Task: estimate the RPBE//r2SCAN+rVV10 result for the reaction Ru(cymene)(chd) → Ru(cymene)* + chd* (Ru(cymene)(chd) = (1,3-cyclohexadiene)(p-cymene)ruthenium) on bare Co(0001) (1.47 nm² cell) (remark: r2SCAN+rVV10 missed its lab check on barriers; a lower, reacted state exists).
Answer: activation barrier relative to the adsorbed state 1.06 eV

Task: estimate the ωB97M-V//r2SCAN+rVV10 result for the reaction MoO2(acac)* + H2 → MoHO(OH)(acac)* on product state of O-H* + MoO2(acac)2 → O-MoO2(acac)* + Hacac on a-TiO2 at 4.1 OH nm⁻² (slab cell with a surface area of 1.46 nm²) (remark: not checked against measurements; one patch of a glass that a learned potential made; the precursor's own reaction is doubtful).
Answer: activation barrier relative to the adsorbed state 2.20 eV, ΔE‡ relative to the separated reactants 2.06 eV and annealed-surface reaction energy, separated reactants to adsorbed products 0.71 eV

Q: What does optB88-vdW//r2SCAN+rVV10 give for the reaction Ru(acac)3 → Ru(acac)2* + acac* (Ru(acac)3 = tris(acetylacetonato)ruthenium) on OH-terminated amorphous HfO2 (6.7 OH nm⁻²) (slab cell with a surface area of 2.39 nm²) (remark: r2SCAN+rVV10 missed its lab check on barriers; a higher saddle may lie on the way; a lower path may exist; one patch of a glass that a learned potential made; the saddle covers only part of the step)?
A: The activation barrier relative to the adsorbed state is 1.86 eV and the ΔE‡ relative to the separated reactants is 0.18 eV.

Task: estimate the rev-vdW-DF2//r2SCAN+rVV10 result for the reaction O-H* + CoCp(CO)2 → O-Co(CO)2* + CpH (CoCp(CO)2 = dicarbonyl(cyclopentadienyl)cobalt) on H/O/TiN(111) with a full O layer on the next-layer N sites and an H:O ratio of 1:3, H sitting on O (slab cell with a surface area of 0.93 nm²) (remark: r2SCAN+rVV10 missed its lab check on barriers; a structure isn't fully relaxed; an approximate top, which may be no true saddle; its electronic state is in doubt; the path was followed in a higher electronic state).
Answer: activation barrier relative to the adsorbed state 1.19 eV and ΔE‡ relative to the separated reactants 0.35 eV

Task: estimate the r2SCAN+rVV10 result for the reaction C8H20NSi* + H2O → SiMe2(nBu)(NMe2) + OH* at a full inhibitor layer of butyl(dimethylamino)dimethylsilane (bound by SiMe2(nBu)(NMe2) → SiC8H20N* + ½ H2; 1.3 per nm²) on clean Cu(111) (slab cell with a surface area of 1.48 nm²) (remark: this method missed its lab check on layers' densities and losses).
Answer: activation barrier relative to the adsorbed state 1.18 eV, ΔE‡ relative to the separated reactants 0.74 eV, ΔEr for forming the adsorbed products from the non-interacting reactants -0.67 eV, net reaction energy with reactants and products at infinite separation 0.53 eV and gaseous product desorption energy 1.20 eV

Q: What does HSE06-D3(BJ)//r2SCAN+rVV10 give for the reaction C6H11O* + H2 → C6H12O + H* at a full inhibitor layer of 3-hexyne (bound by hexyne + H* → C6H11*; 2.7 per nm²) on amorphous WO3 with 4.1 OH per nm² (a model of tungsten's native oxide) (1.46 nm² cell) (remark: r2SCAN+rVV10 missed its lab check on layers' densities and losses; one patch of a glass that a learned potential made)?
A: The activation barrier relative to the adsorbed state is 2.25 eV, the ΔE‡ relative to the separated reactants is 2.21 eV, the ΔEr for forming the adsorbed products from the non-interacting reactants is 0.86 eV, the net reaction energy with reactants and products at infinite separation is 1.43 eV and the gaseous product desorption energy is 0.57 eV.

Task: estimate the HSE06-D3(BJ)//r2SCAN+rVV10 result for the reaction O-H* + Mo(PhEt)2 → O-Mo(PhEt)(PhEt·H)* (Mo(PhEt)2 = bis(ethylbenzene)molybdenum) on β-Si3N4(0001) with 6.0 × 10¹⁴ cm⁻² OH and 6.0 × 10¹⁴ cm⁻² NH (slab cell with a surface area of 1.50 nm²) (remark: r2SCAN+rVV10 missed its lab check on barriers; a lower path may exist; the slab has a lower form).
Answer: activation barrier relative to the adsorbed state 1.64 eV and ΔE‡ relative to the separated reactants 0.65 eV

Task: estimate the optB88-vdW//r2SCAN+rVV10 result for the reaction Mo(CO)6 → Mo(CO)5* + CO on GaN(0001) slab in which three of every four top gallium atoms carry OH and the fourth carries H2O (slab cell with a surface area of 1.05 nm²) (remark: r2SCAN+rVV10 missed its lab check on barriers; the polar slab has an unscreened field; the slab has a lower form).
Answer: activation barrier relative to the adsorbed state 1.35 eV and ΔE‡ relative to the separated reactants 0.84 eV

Q: What does optB88-vdW//r2SCAN+rVV10 give for the reaction Mo(cht)(CO)2* + H2 → Mo(cht)(CO)2(H2) (which leaves the surface) on AlN(0001), with NH2 on three in four of the top Al atoms and NH3 on the rest, carrying the product of Mo(cht)(CO)3 → Mo(cht)(CO)2* + CO (slab cell with a surface area of 1.00 nm²) (remark: not checked against measurements; a higher saddle may lie on the way; an unconfirmed saddle; the polar slab has an unscreened field)?
A: The activation barrier relative to the adsorbed state is 0.67 eV and the ΔE‡ relative to the separated reactants is 0.55 eV.

Task: estimate the HSE06-D3(BJ)//r2SCAN+rVV10 result for the reaction Ru(dmbd)(CO)2* + H2 → Ru(dmbd)(CO)(H2)* + CO on wurtzite CoO(0001) with 5.7 bridging OH per nm² (a model of cobalt's native oxide), carrying the product of Ru(dmbd)(CO)3 → Ru(dmbd)(CO)2* + CO (slab cell with a surface area of 1.40 nm²) (remark: not checked against measurements; a higher saddle may lie on the way; a lower path may exist; other bonds change too; the ligand could probably leave far faster unaided).
Answer: activation barrier relative to the adsorbed state 1.92 eV and ΔE‡ relative to the separated reactants 1.79 eV

Q: What does rev-vdW-DF2//r2SCAN+rVV10 give for the reaction C10H23Si* + H2O → C10H24OSi + H* at a full inhibitor layer of (dimethylamino)dimethyl(octyl)silane (bound by SiMe2(nOct)(NMe2) + H* → SiC10H23* + C2H7N; 2.8 per nm²) on OH-terminated amorphous SiO2 (4.1 OH nm⁻²) (slab cell with a surface area of 1.45 nm²) (remark: r2SCAN+rVV10 missed its lab check on layers' densities and losses; one patch of a glass that a learned potential made; the reference surface relaxed to a lower form; the slab has a lower form)?
A: The activation barrier relative to the adsorbed state is 1.03 eV, the ΔE‡ relative to the separated reactants is 0.71 eV, the ΔEr for forming the adsorbed products from the non-interacting reactants is -0.23 eV, the net reaction energy with reactants and products at infinite separation is 1.00 eV and the gaseous product desorption energy is 1.23 eV.

Q: What does ωB97M-V//r2SCAN+rVV10 give for the reaction aniline → NHPh* + H* (by N-H scission) on H/Ge(100)-(2×1) at one H per dimer atom (slab cell with a surface area of 1.28 nm²) (remark: r2SCAN+rVV10 missed its lab check on barriers)?
A: The activation barrier relative to the adsorbed state is 1.20 eV and the ΔE‡ relative to the separated reactants is 0.74 eV.